Simulation summary

## Hf/N-terminated HfN(100) with adsorbed Hf(NH)F₂
rev-vdW-DF2 results
N-H bond length within the adsorbate: 1.02 Å